Simulation summary

compound & space group & functional & remark & highest Γ-point phonon frequency [1/cm] \\
\hline
KSbB2O6 & Cc, no. 9 & r²SCAN & without LO-TO splitting & 1413 \\
Y2MgVO6 & R-3, no. 148 & r2SCAN+U & has imaginary modes; without LO-TO splitting & 742 \\
Ba2TmCu3O6 & P4/mmm, no. 123 & r²SCAN & without LO-TO splitting & 630 \\
MnCrNbTe4 & Cm, no. 8 & r²SCAN & has imaginary modes; without LO-TO splitting & 229 \\
RuGa2 & Fddd, no. 70 & r²SCAN & without LO-TO splitting & 292 \\
ZrPO4 & Cm, no. 8 & r²SCAN & without LO-TO splitting & 1138 \\
Co(AsF3)2(AsF6)2 & P21/c & r2SCAN+U+rVV10 & without LO-TO splitting & 775 \\
ZrTiAs & I4/mmm, no. 139 & r²SCAN & without LO-TO splitting & 351 \\